First-principles data

VMoSe2Te2 (P3m1) / HSE06 hybrid DFT / N(E) within ~0.2 eV of E_F: 0.056 states/eV per atom / DOS spin polarization near E_F: 99.05 % / largest atomic spin magnetic moment: 1.310 μB
NiCoZrSi2 (I-4m2), -1% uniaxial strain along [001] / HISS / N(E) within ~0.2 eV of E_F: 0.225 states/eV per atom / DOS spin polarization near E_F: 16.39 % / largest atomic spin magnetic moment: 1.605 μB / strain energy E_s: 0.899 meV/atom / uniaxial stress σ (positive in tension): -2.196 GPa
GaSrBa (F-43m) / AM05 / N(E) within ~0.2 eV of E_F: 1.187 states/eV per atom / average v_F: 2.642 10⁵ m/s
AuSc2Ag (Fm-3m), on the lattice of MgSc2Au / WC / N(E) within ~0.2 eV of E_F: 0.827 states/eV per atom / average v_F: 3.976 10⁵ m/s
AlNiCoNb (F-43m), +1% uniaxial strain along [111] / HSE06 hybrid DFT / N(E) within ~0.2 eV of E_F: 0.398 states/eV per atom / DOS spin polarization near E_F: -4.68 % / largest atomic spin magnetic moment: 1.812 μB
In2Hf2N (R-3m), on the lattice of Ti2In2N / HSE06 hybrid DFT / N(E) within ~0.2 eV of E_F: 0.289 states/eV per atom
Hf2ZnIn (P4/mmm) / MGGAC / N(E) within ~0.2 eV of E_F: 0.801 states/eV per atom / average v_F: 3.243 10⁵ m/s
Cu4CaP2 (R-3m), +0.5% biaxial strain in the (0001) plane / HSE06 hybrid DFT / N(E) within ~0.2 eV of E_F: 0.099 states/eV per atom / strain energy E_s: 0.578 meV/atom / mean in-plane normal stress in the tension-positive convention: 1.199 GPa
ZnSrBaGe (Amm2) / HSE12s / N(E) within ~0.2 eV of E_F: 0.514 states/eV per atom / average v_F: 2.284 10⁵ m/s
ZnNi2Sc3 (P4/mmm), on the lattice of Sc3Pd2Zn / optB88-vdW / N(E) within ~0.2 eV of E_F: 0.766 states/eV per atom
NiAs-type aluminum arsenide / DFT-LDA / N(E) within ~0.2 eV of E_F: 0.214 states/eV per atom / average v_F: 6.564 10⁵ m/s
NiRh2YB (P4/mmm), +2% uniaxial strain along [100] / DFT (PBEsol) / N(E) within ~0.2 eV of E_F: 0.064 states/eV per atom / strain energy E_s: 4.914 meV/atom / uniaxial stress σ (positive in tension): 5.679 GPa
In6Ir (P4/mmm), -3% biaxial strain in the (001) plane / HSE06 hybrid DFT / N(E) within ~0.2 eV of E_F: 0.419 states/eV per atom / mean in-plane normal stress in the tension-positive convention: -3.259 GPa
1T-palladium diselenide / OFR2 / N(E) within ~0.2 eV of E_F: 0.403 states/eV per atom / average v_F: 5.306 10⁵ m/s
tricopper antimonide (P63/mmc) / r²SCAN+SOC / N(E) within ~0.2 eV of E_F: 0.252 states/eV per atom
AlZn2Nb (P4/mmm) / HISS+SOC / N(E) within ~0.2 eV of E_F: 0.173 states/eV per atom / average v_F: 8.876 10⁵ m/s
NiPd2Sc3 (P4/mmm), -3% uniaxial strain along [110] / HSE06 hybrid DFT / N(E) within ~0.2 eV of E_F: 0.488 states/eV per atom / uniaxial stress σ (positive in tension): -3.987 GPa
In3NAs2 (P3m1), +2% biaxial strain in the (10-10) plane / optB88-vdW / N(E) within ~0.2 eV of E_F: 0.141 states/eV per atom
CoIn (Pm-3m) / WC / N(E) within ~0.2 eV of E_F: 0.694 states/eV per atom / average v_F: 3.799 10⁵ m/s / DOS spin polarization near E_F: 27.50 % / largest atomic spin magnetic moment: 0.438 μB
GaSrB2O6 (R-3), -0.5% biaxial strain in the (0001) plane / DFT (PBEsol) / N(E) within ~0.2 eV of E_F: 0.688 states/eV per atom / strain energy E_s: 0.280 meV/atom / mean in-plane normal stress in the tension-positive convention: -0.974 GPa
LaZn4Ba (F-43m) / BEEF-vdW / N(E) within ~0.2 eV of E_F: 0.867 states/eV per atom
Sc2Ge (P-3m1) / r²SCAN+D3(BJ) / N(E) within ~0.2 eV of E_F: 0.994 states/eV per atom / average v_F: 2.075 10⁵ m/s
Sr2AuCu (Fm-3m) / LDA (VWN) / N(E) within ~0.2 eV of E_F: 0.769 states/eV per atom / average v_F: 5.629 10⁵ m/s
Pd2Si3 (P63/mmc), +1.2% uniaxial strain along [0001] / DFT (PBEsol) / N(E) within ~0.2 eV of E_F: 0.285 states/eV per atom / strain energy E_s: 1.461 meV/atom / uniaxial stress σ (positive in tension): 2.364 GPa